DFT results

| Crystal | Space group | Case | Method | Remark | Result | expt. |
|---|---|---|---|---|---|---|
| TiNiSi-type MnNiGe | - | - | PBE | - | average DOS within approximately ±0.4 eV of the Fermi level 0.498 states/eV per atom; spin polarization near the Fermi level -32.91 %; maximum local spin moment 2.996 μB | - |
| Ag2PbAsI | P3m1 | -0.75% biaxial strain in the (0001) plane | PBE+D3 | - | E(ε) − E(0) 0.524 meV atom⁻¹; mean in-plane stress σ_∥ (positive = tensile) -0.405 GPa | - |
| tetramanganese nitride | #221 | - | LDA | - | net magnetic moment μ 0.32 μB/atom | saturation moment per atom 0.2 μB |
| ordered W0.375Mo0.625N | #164 | under an applied pressure of 3 GPa | r2SCAN | - | ΔV/V_0 -0.781 % | - |
| CdZnAsI | #156 | - | HSE06 | - | calculated energy band gap 0.99 eV | - |
| Ga7N4As3 | R3m | - | PET-OMAD-S (machine-learned potential) | - | volume per atom 15.7 Å³ per atom | - |
| In2CO | #74 | - | MACE-MPA-0 (machine-learned potential) | - | bulk modulus B_0 130 GPa | - |
| Sr2TiNbO6 | P4/mmm | +0.5% uniaxial strain along [100] | PET-MAD-S 1.6 (machine-learned potential) | - | volume per atom 12.6 Å³ per atom | - |
| Cs4Si3Se3 | Fmm2 | - | PET-OMAD-S (machine-learned potential) | without LO-TO splitting | highest optical phonon frequency at Γ 439 cm^-1 | - |
| Ge3Si | P-4m2 | -3% biaxial strain in the (100) plane | PBEsol | - | calculated energy band gap 0.00 eV | - |
| VSi5C6 | P-4m2 | at 7.5 GPa | PBE | - | volume per atom 10.4 Å³ per atom | - |
| RbMg3NiF9 | P-6c2 | - | PBE+U | - | net magnetic moment μ 0.14 μB/atom | - |